Simulation summary

compound & system & method & remark & binding energy relative to interstitial H 3.8 Å into amorphous HfO$_2$, bound positive, Fermi level at the amorphous HfO$_2$ valence band edge [eV] \\
\hline
defect complex of an oxygen vacancy and an added hydrogen atom near the a-HfO$_2$/a-SiO$_2$ heterointerface & 2.7 Å into the a-HfO$_2$ from interface 1 & HSE06 & one site in one model; includes a wider rearrangement of the stack; a lower structure may be missing; the passivant doesn't stay bonded at the defect; a nearby site is lower; a lower state of another sort isn't counted; not checked against measurements & -0.90 \\